Computed values

formula & space group & system & functional & remark & result \\
\hline
wurtzite GaN & - & Mo_i center, charge +3, spin 3/2, about Cs symmetry, nucleus: Ga with 4 N at 1.82 to 2.21 Å, 1 Mo at 2.48 Å and 1 Ga at 2.62 Å, 2.48 Å from the atom with the most spin & r2SCAN on HSE06 geometries & - & ⁶⁹Ga nuclear quadrupole coupling eQV_zz/h -59.9 MHz; atomic spin population (Voronoi partitioning) 0.044 electrons \\
one Ta atom adsorbed on the Au(111) slab with an applied equibiaxial tensile strain of 1.5% & - & - & r2SCAN+rVV10 & not checked against measurements; the adatom is metastable, as it's lower once it enters or rearranges the surface & hopping barrier along the easiest diffusion direction 0.144 eV; exchange diffusion barrier with a surface atom 0.124 eV \\
amorphous InGaZnO4 (cooled at 3 K/ps) & - & O atom (bonded to 1 Ga and 2 Zn; 3.60 Å from the defect) at an O vacancy holding one H (charge -1; as H on metal; the missing O was bonded to 3 Ga; nearest metals Ga at 1.7 Å, Ga at 2.0 Å, Ga at 2.2 Å, Ga at 3.0 Å and Zn at 3.3 Å) & r2SCAN & such values missed their lab check; a learned potential made the glass; metals trap two of the electrons, and in HSE06 such forms are almost never as stable as charge +1 & ¹⁷O quadrupole coupling C_Q (eQV_zz/h) 2.61 MHz; quadrupolar asymmetry 0.69 \\
TiAl & P4/mmm & Br_i diffusion, along [001], the fastest diffusion direction, p(HBr) = p(H2) = 1 bar, assuming a dilute solution and no compound formation & r2SCAN + harmonic transition-state theory & not checked against measurements; run without spin, though r2SCAN would give the crystal moments & common logarithm of the permeability coefficient in atoms per metre per second at 100 °C -66.7; common logarithm of the permeability coefficient in atoms per metre per second at 400 °C -29.2; common logarithm of the permeability coefficient in atoms per metre per second at 800 °C -11.8 \\